Calculated properties

With r2SCAN, we obtain for NbFeRu2 (space group Fm-3m) a volume of 15 Å³ per atom.
With r2SCAN shifted to the HSE06 gap + spin-orbit coupling, we obtain for Pb(BF4)Br (space group C2/m) a refractive index at long wavelengths of 1.74, an electronic permittivity of 3.04, a refractive index at 589 nm of 1.79, a birefringence at long wavelengths of 0.236, a birefringence at 589 nm of 0.275 and a Abbe number of 22.